DFT results

At the PET-MAD-S 1.6 (machine-learned potential) level, intermetallic AgCu3Au3In in P3m1 (2 + 2 superlattice) shows a shear modulus (VRH average) of 21.02 GPa, a Hill Young's modulus E_H of 59.16 GPa, a Voigt-Reuss-Hill Poisson ratio ν_VRH of 0.407, a v_L (polycrystal) of 3.209 km/s, a polycrystalline transverse sound velocity of 1.272 km/s and a Debye temperature (elastic) of 170.1 K.
At the DFT (PBEsol) level, MgZrCo2Ni2 in Imm2 (1 + 1 superlattice) shows a shear modulus (VRH average) of 83.41 GPa, a Hill Young's modulus E_H of 215.4 GPa, a highest Gamma-point phonon wavenumber of the calculated cell of 353.2 cm^-1, a Voigt-Reuss-Hill Poisson ratio ν_VRH of 0.291, a v_L (polycrystal) of 6.128 km/s and a polycrystalline transverse sound velocity of 3.325 km/s.
At the EAM (force field) level, intermetallic TaCoNiAl in P3m1 (3 + 3 superlattice) shows a shear modulus (VRH average) of 21.29 GPa, a Hill Young's modulus E_H of 60.61 GPa, a Voigt-Reuss-Hill Poisson ratio ν_VRH of 0.423, a v_L (polycrystal) of 4.030 km/s, a polycrystalline transverse sound velocity of 1.470 km/s and a Debye temperature (elastic) of 207.6 K.
According to SevenNet-0 (machine-learned potential), V4MoWMnFe in Pmm2 (1 + 1 superlattice) has a shear modulus (VRH average) of 19.16 GPa, a Hill Young's modulus E_H of 55.77 GPa, a highest Gamma-point phonon wavenumber of the calculated cell of 240.4 cm^-1, a Voigt-Reuss-Hill Poisson ratio ν_VRH of 0.455, a v_L (polycrystal) of 5.008 km/s and a polycrystalline transverse sound velocity of 1.434 km/s.
According to PET-OMat-S (machine-learned potential), intermetallic Fe3Co in Pmmn has a shear modulus (VRH average) of 104.6 GPa, a Hill Young's modulus E_H of 258.6 GPa, a highest Gamma-point phonon wavenumber of the calculated cell of 285.1 cm^-1, a Voigt-Reuss-Hill Poisson ratio ν_VRH of 0.236, a v_L (polycrystal) of 5.833 km/s and a polycrystalline transverse sound velocity of 3.427 km/s.
According to SevenNet-l3i5 (machine-learned potential), intermetallic TiGaRuIr in F-43m (1 + 1 superlattice) has a shear modulus (VRH average) of 40.35 GPa, a Hill Young's modulus E_H of 114.5 GPa, a highest Gamma-point phonon wavenumber of the calculated cell of 182.6 cm^-1, a Voigt-Reuss-Hill Poisson ratio ν_VRH of 0.418, a v_L (polycrystal) of 4.922 km/s and a polycrystalline transverse sound velocity of 1.843 km/s.
According to PET-MAD-S 1.6 (machine-learned potential), Ba2PtCuBiSb in P3m1 (2 + 2 superlattice) has a shear modulus (VRH average) of 23.64 GPa, a Hill Young's modulus E_H of 61.38 GPa, a Voigt-Reuss-Hill Poisson ratio ν_VRH of 0.298, a v_L (polycrystal) of 3.232 km/s, a polycrystalline transverse sound velocity of 1.733 km/s and a Debye temperature (elastic) of 184.6 K.
According to PET-MAD-S 1.6 (machine-learned potential), Lu4Sb2BiAs in R-3m (1 + 1 superlattice) has a shear modulus (VRH average) of 42.81 GPa, a Hill Young's modulus E_H of 105.5 GPa, an elastic stiffness constant C11 of 122.4 GPa, an elastic stiffness constant C12 of 31.85 GPa, an elastic stiffness constant C13 of 45.19 GPa and an elastic stiffness constant C33 of 103.4 GPa.
At the PET-OMat-S (machine-learned potential) level, NaLiLaBiSe4 in Pm (2 + 2 superlattice) shows a shear modulus (VRH average) of 16.88 GPa, a Hill Young's modulus E_H of 43.07 GPa, a Voigt-Reuss-Hill Poisson ratio ν_VRH of 0.276, a v_L (polycrystal) of 3.190 km/s, a polycrystalline transverse sound velocity of 1.775 km/s and a Debye temperature (elastic) of 196.5 K.
According to PET-OMAD-S (machine-learned potential), intermetallic BaPb2 in P-3m1 has a shear modulus (VRH average) of 13.72 GPa, a Hill Young's modulus E_H of 35.62 GPa, an elastic stiffness constant C11 of 53.12 GPa, an elastic stiffness constant C12 of 22.80 GPa, an elastic stiffness constant C13 of 20.46 GPa and an elastic stiffness constant C33 of 36.54 GPa.
According to MACE-MPA-0 (machine-learned potential), intermetallic AgAuAl2 in Pm (1 + 1 superlattice) has a shear modulus (VRH average) of 30.02 GPa, a Hill Young's modulus E_H of 81.06 GPa, a highest Gamma-point phonon wavenumber of the calculated cell of 305.1 cm^-1, a Voigt-Reuss-Hill Poisson ratio ν_VRH of 0.350, a v_L (polycrystal) of 3.903 km/s and a polycrystalline transverse sound velocity of 1.875 km/s.
According to PET-OMat-S (machine-learned potential), Ti4GeBCP in P-6m2 (2 + 2 superlattice) has a shear modulus (VRH average) of 96.77 GPa, a Hill Young's modulus E_H of 238.8 GPa, an elastic stiffness constant C11 of 245.5 GPa, an elastic stiffness constant C12 of 88.94 GPa, an elastic stiffness constant C13 of 98.30 GPa and an elastic stiffness constant C33 of 290.7 GPa.